First-principles data

PBE0-D3(BJ) gives the gas-phase reaction GaH3(PH3) → GaH3 + PH3 a r(Ga-P), leaving ligand, reactant geometry of 2.522 angstrom, a Σ(Wiberg-Mayer bond orders) to the leaving ligand of 0.59, a relaxed bond stiffness (inverse compliance) of the bond being cleaved of 51 N/m, a net charge on the dissociating ligand in the undissociated reactant from Bader analysis of 0.13 e and an unrelaxed electronic dissociation energy of 76 kJ mol⁻¹.